DFT results

GGA-PBEsol run on trigonal CGe₃Si₈ [P3m1, trigonal] finished: elastic Debye temperature = 511.0 K
GGA-PBEsol run on SrGeP2O8 [C2/m] finished: elastic Debye temperature = 537.4 K
GGA-PBEsol run on KHfO3 [C2/m] finished: elastic Debye temperature = 377.6 K
MACE-MPA-0+D3(BJ) (machine-learned potential) run on orthorhombic Ga₂BP₃ [Imm2, orthorhombic] finished: elastic Debye temperature = 433.1 K
GGA-PBEsol run on tetragonal Au₂CuY [P4/mmm, tetragonal] finished: elastic Debye temperature = 169.6 K
GGA-PBEsol run on tetragonal RaAg₂SiS₄ [I4̄2m, tetragonal] finished: elastic Debye temperature = 203.7 K
PET-OMAD-S (machine-learned potential) run on orthorhombic AlZnY₂ [Amm2, orthorhombic] finished: elastic Debye temperature = 293.7 K
HSE06 hybrid DFT run on Y2SiS [R-3m] finished: elastic Debye temperature = 381.9 K
GGA-PBEsol run on Ru2CuNi [P4mm] finished: elastic Debye temperature = 492.1 K
GGA-PBEsol run on monoclinic SnLi₂MgSe₃Te [Cm, monoclinic] finished: elastic Debye temperature = 190.7 K
DFT-LDA run on orthorhombic ordered Ga₀.₇₅Al₀.₂₅As₀.₅Sb₀.₅ [Pmm2, orthorhombic] finished: elastic Debye temperature = 304.4 K
GGA-PBEsol run on orthorhombic TlRb₂I₃ [Immm, orthorhombic] finished: elastic Debye temperature = 103.9 K